With HSE06@PBE, we obtain for the (11-20) surface of ilmenite-type LiTaO3 (R-3) (7.9 Å film) an electron affinity of 2.24 eV. Calculations on As1 Cd1 P1 Sn1 (No. 160) with PBEsol yield a volume of 26.7 Å³/atom. With PET-OMAD-S (machine-learned potential), we obtain for the (11-20) ordered In0.8Ga0.2Sb surface (No. 160) (slab thickness = 4.6 Å) a surface energy of 0.38 J/m2. Calculations on the (110) surface of SnPbS2 (P4/mmm) (11.8 Å film) with PW91 (remark: doubtful: it includes the strain energy of another functional's geometry) yield a surface energy of 0.07 J/m2. Calculations on the (11-20) surface of ZnCdSe2 (R3m) (4.1 Å film) with PET-OMat-S (machine-learned potential) yield a surface energy of 0.20 J/m2. With r2SCAN+rVV10, we obtain for Fe2Co2PdPtMnNi (R3m) (remark: doubtful: it includes the strain energy of another functional's geometry) a formation energy of -0.03 eV/atom. With GLLB-SC, we obtain for ordered Hf0.5Zr0.5O2 (No. 12) (remark: doubtful) a hole mass (harmonic mean over directions) of 2.434 m_e. Calculations on the (11-20) ordered Cd0.5Mg0.5S0.5Se0.5 surface (No. 156) (slab thickness = 4.2 Å) with PBE yield a theoretical smallest direct gap of 2.947 eV.